crystal & symmetry & method & remark & mixing energy relative to ThAs and ScAs in the Fm-3m structure [meV/atom] \\
\hline
ThSc₃As₄ & No. 221 & LDA (VWN) & doubtful: it includes the strain energy of another functional's geometry & 104.9 \\